Calculations on PaHf2O6 (P4_2/mnm, #136) with GGA-PBE yield a ΔHf of -3.38 eV per atom. Calculations on lithium potassium molybdate (P6_3, #173) with GGA-PBE yield a ΔHf of -2.18 eV per atom.